Calculated properties

compound	symmetry	system	experiment	functional	remark	calculated Eg [eV]
B1 CdSe	-	-	CdSe (phase not stated): band gap = 1.7 eV (n-type electrode)	AM05	-	0.00
MgMnCu4Si2S8	Pm, #6	-	-	DD-r2SCANH	-	2.86
Sc2HfZn6	P6/mmm, #191	-	-	rVV10	-	0.00
Zn2Ge2P2SbAs	P1, #1	(001) in-plane biaxial strain of +2.4%	-	DD-RSH-CAM+SOC	-	0.88
SrRuFeGe2	F222, #22	-	-	PBEsol+DMFT	-	0.00
ScZn2	Fd-3m, #227	-	-	HSE06 hybrid DFT	-	0.00
NbAsO5	P4/n, #85	-	-	HSE06 hybrid DFT	-	4.83
AlCrO2Cl2	Pmm2, #25	-	-	r2SCAN+D3(BJ)	-	1.99
CuAlSeTe	I2_12_12_1, #24	-	-	HSEsol+SOC	-	1.65
2H-SnS2	-	[0001]–[11-20] shear strain: +1.2%	SnS2 (P-3m1): band gap = 2.28 eV (single crystal, p-type, halogen-free vapor transport, 5% excess sulfur)	DD-r2SCANH	-	2.51
Cs2AgF5	P4/mmm, #123	-	-	HSE12s	-	2.30
Cs2ScInI4Br2	P-1, #2	-	-	MS2	-	2.27
Cs2AuPbF6	Fm-3m	-	-	AM05+U+SOC	-	0.00
Sn2S3Se	P-3m1, #164	-	-	HSE06+D3(BJ)	-	1.99
ErCoZn	Imma, #74	-	-	r2SCAN meta-GGA	doubtful: it relaxed to a cell whose proportions differ from the given one's by over 8%	0.00
Li2BaS2	I4/mmm, #139	-	-	HSE06 hybrid DFT	-	2.96
YTeF	Pnma	on the lattice of YSeF	-	DFT-LDA	-	0.99
CdZnSeTe	R3m, #160	lattice fixed to that of HgZnSeTe	-	DFT (PBEsol)	-	0.00
MgZn2Sc2O6	R3m, #160	-	-	r2SCAN+D3(BJ)	-	3.02
MgCd2ZnTe4	R3m, #160	-	-	r2SCAN+D4	-	1.39
InGa3NAs3	Pm, #6	(010) in-plane biaxial strain of +2%	-	HSEsol	-	0.00
ScInAl2N4	R-3m	at 10 GPa	-	SOGGA	-	1.40
Sc2SSe2	Immm, #71	(001) in-plane biaxial strain of +1.5%	-	r2SCAN0	-	2.33
Al2O3	R-3, #148	-	Al2O3 (α (sapphire), R-3c): band gap = 8.8 eV	DFT (PBEsol)	-	5.81